DFT results

We ran r2SCAN+rVV10 on orthorhombic NaH2SI (Pmma) and found that its nearest neighbours (H–S) is 1.35 Å, its nearest neighbours (H–I) is 2.76 Å and its nearest neighbours (Na–S) is 2.90 Å. We ran r2SCAN+rVV10 on triclinic C10H26IKN2O6 (P-1) and found that its nearest neighbours (O–H) is 0.97 Å, its nearest neighbours (C–H) is 1.09 Å, its nearest neighbours (C–O) is 1.24 Å, its nearest neighbours (C–N) is 1.50 Å, its nearest neighbours (K–O) is 2.73 Å and its nearest neighbours (H–I) is 2.97 Å. When monoclinic SrTe2O5 (P21/c) is calculated with r2SCAN shifted to the HSE06 gap, the onset of direct absorption at 1 per μm is 5.08 eV, the calculated onset above band gap is 0.19 eV, the onset of direct absorption at 10 per μm is 5.18 eV, the direct absorption at 589 nm is 0.00 per μm and the efficiency of an ideal solar cell 0.5 μm thick by direct absorption is 0.0 %. We ran r2SCAN+rVV10 on monoclinic La6BiP2Se3 (C2/m) and found that its width of hyperbolic range is 0.00 eV and its mean interband ε2 from 800 to 2500 nm is 6.2.